First-principles data

- Mo1 S4 Ti1 (P-6m2), N_S center (next to 3 Ti), 1/16 substitution: DFT (LDA) (remark: doubtful: it includes the strain energy of another functional's geometry) substitution energy 0.6 eV
- Zr2NbN3 (P-3m1), C substituting for N (next to 6 Zr), 1 in 12: PET-MAD-S 1.6 (machine-learned potential) substitution energy 1.5 eV
- MgGeN2 (magnesium germanium nitride) (R-3m), C_N center, 1/14 substitution: DFT-r2SCAN substitution energy 3.8 eV
- C1 Ge4 Si1 (P3m1), Al_Ge center (site 4 of 4), 1/16 substitution: DFT (LDA) (remark: doubtful: it includes the strain energy of another functional's geometry) substitution energy 0.4 eV
- Hf1 Se8 Ti2 Zr1 (P2/m), As_Se center (site 3 of 4), 1/16 substitution: PET-OMat-S (machine-learned potential) (remark: doubtful: it includes the strain energy of another functional's geometry) substitution energy 2.0 eV
- TiNbCN (P4/mmm), Ta substituting for Nb, 1 in 8: DFT-PBEsol substitution energy -0.1 eV
- pyrite-type palladium diselenide, Cu_Pd center, 1/8 substitution: DFT-PBEsol substitution energy 0.5 eV
- Al3 Ga3 N5 P1 (P3m1), Zn_Al center (site 2 of 3), 1/9 substitution: PET-OMat-S (machine-learned potential) substitution energy 2.7 eV